First-principles data

At the r²SCAN ΔSCF on r²SCAN+rVV10 geometries level, a surface Ru atom (bonded to H, 6 Al and 4 Ru, and to 2 Si of the adsorbate; 0.2 Å above the adsorbate-free surface's top heavy atom) beside reacted trisilylamine (split into H4NSi3 (on Al and Ru) and 5 × H (on Ru)) on pristine RuAl (110) facet (coverage 1.00 per nm²) (remark: its lab check passed, but had no case like this; other products may be lower) shows a Ru 3d5/2 relative binding energy (substrate line set to zero) of 0.55 eV, an initial-state Ru 3d5/2 chemical shift referenced to the substrate signal of 0.44 eV and a Ru 3d5/2 core-level shift from the substrate line (final-state part only) of 0.11 eV.